{"formula": "Rh₃Mn", "sg": "Pm-3m", "xc": "r2SCAN meta-GGA", "mean Bader basin volume (Mn) [Å³]": 9.8, "mean Bader basin volume (Rh) [Å³]": 15.0}
{"formula": "RaCuAmO₅B", "sg": "P4bm", "xc": "r2SCAN+U", "nearest neighbours (B–O) [Å]": 1.38, "nearest neighbours (Cu–O) [Å]": 1.96, "nearest neighbours (Am–O) [Å]": 2.47, "nearest neighbours (Ra–O) [Å]": 2.82}